DFT results

## CoAg, (112̄0)-oriented film, about 8 Å thick, with Pd for the outermost Ag
RPBE results
computed energy band gap: 0.00 eV

## K₂PtH₄ (I4/mmm)
PBE results
computed energy band gap: 2.68 eV